Calculated properties

With LAK on r2SCAN geometries, we obtain for an O atom (bonded to 2 Ga and 1 Zn; 2.84 Å from the defect) at an O vacancy holding two H (charge +2; as one H on metal and a hydroxyl; the missing O was bonded to 2 In and 1 Ga; nearest metals Ga at 1.7 Å, In at 2.0 Å, In at 2.4 Å, Ga at 3.3 Å and Zn at 3.8 Å) in InGaZnO4 (amorphous, low density, 4.75 g/cm³) (remark: such values missed their lab check; a learned potential made the glass; the sign means little, as η is near 1) a ¹⁷O C_Q of -4.70 MHz.